{"compound": "triclinic CuMnGaS3", "space_group": "P1", "system": "neutral Cu(S) defect (next to 2 Cu, 1 Ga and 1 Mn), 36-atom supercell", "method": "GGA-PBEsol", "avg. 1NN radial relaxation around the defect (+ outward, − inward) [Å]": 0.046, "displacement d_max of the most displaced host atom [Å]": 0.622}
{"compound": "Ba4Au5Ge3", "space_group": "Cm", "system": "neutral Ba vacancy (next to 6 Au, 1 Ba and 6 Ge), 36-atom cell", "method": "r²SCAN", "avg. 1NN radial relaxation around the defect (+ outward, − inward) [Å]": -0.027, "displacement d_max of the most displaced host atom [Å]": 0.317}
{"compound": "Hf4ZrS9Se", "space_group": "P3m1", "system": "neutral Hf vacancy (site 2 of 4), 60-atom cell", "method": "r2SCAN+D3(BJ)", "remark": "doubtful: the cell, or its vacuum, may be too small for this result", "avg. 1NN radial relaxation around the defect (+ outward, − inward) [Å]": 0.221, "displacement d_max of the most displaced host atom [Å]": 0.995}
{"compound": "monoclinic Ba2CuTeO6", "space_group": "C2/m", "system": "neutral V(Te) defect (site 1 of 2), 40-atom supercell", "method": "r²SCAN", "avg. 1NN radial relaxation around the defect (+ outward, − inward) [Å]": 0.309, "displacement d_max of the most displaced host atom [Å]": 0.537}
{"compound": "orthorhombic ordered Sc0.625In0.375N", "space_group": "Pmmm", "system": "neutral V(Sc) defect (site 1 of 2), 32-atom supercell", "method": "r²SCAN", "avg. 1NN radial relaxation around the defect (+ outward, − inward) [Å]": 0.172, "displacement d_max of the most displaced host atom [Å]": 0.183}
{"compound": "Ag8SeTe3", "space_group": "P1", "system": "neutral Ag vacancy (next to 3 Ag and 3 Te), 24-atom cell", "method": "r²SCAN", "avg. 1NN radial relaxation around the defect (+ outward, − inward) [Å]": -0.115, "displacement d_max of the most displaced host atom [Å]": 0.917}
{"compound": "monoclinic V6C5", "space_group": "C2/m", "system": "neutral Vac(C) defect (site 3 of 3), 33-atom supercell", "method": "r²SCAN", "avg. 1NN radial relaxation around the defect (+ outward, − inward) [Å]": 0.054, "displacement d_max of the most displaced host atom [Å]": 0.085}
{"compound": "rhombohedral GaAlS3", "space_group": "R32", "system": "neutral Al(Ga) defect, 40-atom supercell", "method": "r²SCAN", "avg. 1NN radial relaxation around the defect (+ outward, − inward) [Å]": -0.029, "displacement d_max of the most displaced host atom [Å]": 0.040}